Simulation summary

Crystal  Case  Functional  Length of the breaking C-H bond in the transition state [angstrom]  Magnitude of the imaginary frequency at the transition state in the rigid-slab approximation [cm-1]  net adsorbate charge at the transition state from Bader analysis [e]  E$_{ZPE}$(TS) − E$_{ZPE}$(IS) [eV]
reaction Rh(C2H4)2(acac)* → Rh(CH3C(O)CHC(CH2)O)(C2H4)2* + H* on Rh(211) precovered with 7.3 CO per nm²  1.78 nm² cell, acac: acetylacetonate  rev-vdW-DF2  1.47  844  0.15  -0.14
the reaction Ru(CH2CHCHCH2)(PhEt)* → Ru(cyclo[C(CH2CH2)CHCHCHCHCH])(CH2CHCHCH2)* + H* on Ru(10-15) precovered with 11.8 H per nm²  1.69 nm² cell, PhEt: ethylbenzene  rev-vdW-DF2  1.58  819  -0.42  -0.15